First-principles data

reaction Ir(CH2CHCHCH2)(Cp)* → Ir(Cp)* + CH2CHCHCH2* on Ir(211) precovered with 7.7 O per nm², surface cell area 1.82 nm²; harmonic transition-state theory on r2SCAN+rVV10//rev-vdW-DF2 (remark: the same calculation in rev-vdW-DF2 missed its lab check on clean surfaces' barriers; may be too fast, as any rise to the separated fragments isn't counted); base-10 logarithm of the forward reaction rate constant in s⁻¹ at 200 °C: 4.9; base-10 logarithm of the forward reaction rate constant in s⁻¹ at 300 °C: 6.3; base-10 logarithm of the forward reaction rate constant in s⁻¹ at 400 °C: 7.3; decadic logarithm of the reactive sticking coefficient at 300 °C in the absence of blocking by the layer: 0.0
reaction Rh(C2H4)2(acac)* → Rh(C2H4)(acac)* + C2H4* on Rh(111) precovered with 23.5 B per nm², 1.57 nm² cell, acac: acetylacetonate; harmonic transition-state theory on r2SCAN+rVV10//rev-vdW-DF2 (remark: the same calculation in rev-vdW-DF2 missed its lab check on clean surfaces' barriers; an adsorbed state may be short-lived; the layer has a lower arrangement that the search missed; the surface itself rearranges; the search may have missed a lower arrangement of the layer; the slab's lower magnetic state isn't used; may be too fast, as any rise to the separated fragments isn't counted); base-10 logarithm of the forward reaction rate constant in s⁻¹ at 200 °C: 9.7; base-10 logarithm of the forward reaction rate constant in s⁻¹ at 300 °C: 10.3; base-10 logarithm of the forward reaction rate constant in s⁻¹ at 400 °C: 10.7
reaction Ru(dmbd)(CO)3* → Ru(dmbd)(CO)2* + CO* on Ru(0001) precovered with 10.1 H per nm², 1.59 nm² cell, dmbd: 2,3-dimethylbutadiene; harmonic transition-state theory on r2SCAN+rVV10//rev-vdW-DF2 (remark: the same calculation in rev-vdW-DF2 missed its lab check on clean surfaces' barriers; a ligand is bound by another atom than usual; the search may have missed a lower arrangement of the layer; may be too fast, as any rise to the separated fragments isn't counted); base-10 logarithm of the forward reaction rate constant in s⁻¹ at 200 °C: 11.8; base-10 logarithm of the forward reaction rate constant in s⁻¹ at 300 °C: 12.1; base-10 logarithm of the forward reaction rate constant in s⁻¹ at 400 °C: 12.2